With r2SCAN, we obtain for chalcopyrite ZnGeAs2 (uniaxial strain ∥ [100]: -3%, transverse dimensions constant) a calculated energy band gap of 0.7 eV. When unstrained ZnGeAs2 (I-42d) is measured, the band gap is 1.15 eV.

With SCAN, we obtain for Li2Al2Te3Se (space group C2) a volume of 28 Å3/atom.

Calculations on InGaSb2 (space group Cm) with HSE06 yield an electron effective mass of 0.02 mₑ. Experiment gives Ga0.5In0.5Sb (alloy, F-43m) an electron mass of 0.039 m_e (polycrystal, 1e+18 carriers per cm³, 300 K, n-type).

With WC, we obtain for Rh2FeSb (space group I4/mmm) a magnetic moment per atom of 0.8 Bohr magnetons per atom. In experiments on Rh2FeSb (phase not stated), the saturation moment per atom is 0.7 μB (77 K, in 7 kOe).